DFT results

[r²SCAN] VNi2Cu [P4/mmm]: spectral position of the reflectivity minimum = 570 nm, reflectance at the local minimum of the reflection spectrum = 58 %
[r²SCAN] Zn7GaAl4 [P-3m1]: spectral position of the reflectivity minimum = 620 nm, reflectance at the local minimum of the reflection spectrum = 82 %
[r²SCAN] fluorite protactinium dioxide: spectral position of the reflectivity minimum = 490 nm, reflectance at the local minimum of the reflection spectrum = 0.0 %
[r²SCAN] Ti3NbNi12 [P4/mmm]: spectral position of the reflectivity minimum = 550 nm, reflectance at the local minimum of the reflection spectrum = 63 %
[r²SCAN] SrZn2Sn2 [I4/mmm]: spectral position of the reflectivity minimum = 550 nm, reflectance at the local minimum of the reflection spectrum = 53 %
[r²SCAN] Ti3Pd4Zn2 [C2/m]: spectral position of the reflectivity minimum = 400 nm, reflectance at the local minimum of the reflection spectrum = 46 %
[r²SCAN] YRhAl3 [Pnma]: spectral position of the reflectivity minimum = 500 nm, reflectance at the local minimum of the reflection spectrum = 40 %
[r²SCAN] filled skutterudite CaRu4As12: spectral position of the reflectivity minimum = 480 nm, reflectance at the local minimum of the reflection spectrum = 45 %